First-principles data

| compound | space group | case | functional | remark | result |
|---|---|---|---|---|---|
| tetragonal SrIr2In2 | #139 | (1 0 0) surface, 6.7 Å film | DFT (PBEsol) | - | surface energy γ 1.13 J/m² |
| rhombohedral HfZrTiS3Se3 | #146 | - | MS2 | - | electron effective mass m* 0.63 m₀ |
| Sn4Se3STe4 | Cm | - | MACE-MPA-0 (machine-learned potential) | doubtful: it includes the strain energy of another functional's geometry | E_f -0.20 eV/atom |
| tetragonal Hf3Se2 | #139 | 2D sheet, 2 layers | optB88-vdW | - | near-Fermi-level density of states (DOS, window half-width ≈ 0.2 eV) 0.317 states/eV per atom |
| trigonal Ti3NbAl2C2 | #156 | Hf substitutional on Nb (Hf_Nb), 1 in 4 | optB88-vdW | doubtful: it includes the strain energy of another functional's geometry | energy of substitution -0.22 eV |
| MnPt5 | Cmmm | (010) surface, 11.7 Å film | PET-OMat-S (machine-learned potential) | - | surface energy γ 1.76 J/m² |
| Sb2AsS2 | C2/m | Na substituting for Sb (5-fold site), 1 in 12 | r2SCAN+D3(BJ) | - | a 10.92 Å; lattice parameter b 3.954 Å; c 12.38 Å; doped-site bond distance d_avg, averaged over the 5 nearest neighbours 2.875 Å; relative variation of the volume per atom -0.467 % |
| monoclinic Cd4ZnHgS4Se2 | #8 | - | AM05 | - | computed electronic band gap 0.71 eV |